Task: estimate the rev-vdW-DF2 result for the reaction Ru(acac)3(g) + 15/2 H2(g) → Ru(s) + 6 CO(g) + 9 CH4(g) (acac: acetylacetonate) (remark: this method missed its lab check, putting depositions too far uphill).
Answer: ΔE_rxn (electronic) -0.55 eV, Gibbs reaction energy at 200 °C, all gases at 1 bar each -5.58 eV, Gibbs reaction energy at 300 °C, all gases at 1 bar each -6.70 eV and Gibbs reaction energy at 400 °C, all gases at 1 bar each -7.78 eV

Task: estimate the optB88-vdW//rev-vdW-DF2 result for the overall reaction MoF5(g) + (5/3) (CH3)2NNH2(g) → Mo(s) + (5/3) CH3NCH2(g) + (5/6) N2(g) + 5 HF(g) (remark: this method missed its lab check, putting depositions too far uphill).
Answer: ΔE_rxn (electronic) 1.77 eV, Gibbs reaction energy at 200 °C, all gases at 1 bar each -1.75 eV, Gibbs reaction energy at 300 °C, all gases at 1 bar each -2.41 eV and Gibbs reaction energy at 400 °C, all gases at 1 bar each -3.08 eV

Task: estimate the RPBE//rev-vdW-DF2 result for the reaction Rh(acac)(CO)2(g) + 1/2 H2(g) → Rh(s) + CH3CCH(g) + CH2CO(g) + 2 CO(g) + H2O(g) (acac: acetylacetonate) (remark: this method missed its lab check, putting depositions too far uphill).
Answer: ΔE_rxn (electronic) 3.95 eV, Gibbs reaction energy at 200 °C, all gases at 1 bar each 1.02 eV, Gibbs reaction energy at 300 °C, all gases at 1 bar each 0.46 eV and Gibbs reaction energy at 400 °C, all gases at 1 bar each -0.09 eV